Calculations on monoclinic AlAmTaO5 (C2/c) with r2SCAN meta-GGA yield an average net Bader charge per Al atom of 2.56 e, an average net Bader charge per Am atom of 1.72 e, an average net Bader charge per Ta atom of 3.00 e and an average net Bader charge per O atom of -1.46 e.

With r2SCAN meta-GGA, we obtain for ScTiSi2 (Amm2) an average net Bader charge per Sc atom of 1.45 e, an average net Bader charge per Ti atom of 1.24 e and an average net Bader charge per Si atom of -1.34 e.

Calculations on monoclinic Li6Ho(BO3)3 (P21/c) with r2SCAN meta-GGA yield an average net Bader charge per Li atom of 0.90 e, an average net Bader charge per Ho atom of 2.25 e, an average net Bader charge per B atom of 2.40 e and an average net Bader charge per O atom of -1.65 e.

Calculations on MgCo4In6 (I-42m) with r2SCAN meta-GGA yield an average net Bader charge per Mg atom of 1.46 e, an average net Bader charge per Co atom of -0.41 e and an average net Bader charge per In atom of 0.03 e.

Calculations on orthorhombic K4Sn3Se8 (Ccce) with r²SCAN+rVV10 yield an average net Bader charge per K atom of 0.81 e, an average net Bader charge per Sn atom of 1.27 e and an average net Bader charge per Se atom of -0.88 e.

Calculations on BaSrLaBiO6 (P222) with r2SCAN meta-GGA yield an average net Bader charge per Ba atom of 1.59 e, an average net Bader charge per Sr atom of 1.65 e, an average net Bader charge per La atom of 2.10 e, an average net Bader charge per Bi atom of 2.58 e and an average net Bader charge per O atom of -1.32 e.

Calculations on tetragonal Nb5VSn2 (P-4m2) with r2SCAN meta-GGA yield an average net Bader charge per Nb atom of 0.30 e, an average net Bader charge per V atom of 0.52 e and an average net Bader charge per Sn atom of -1.02 e.

Calculations on trigonal TcBe8Al3 (P3m1) with r2SCAN meta-GGA yield an average net Bader charge per Tc atom of -4.33 e and an average net Bader charge per Al atom of 1.10 e.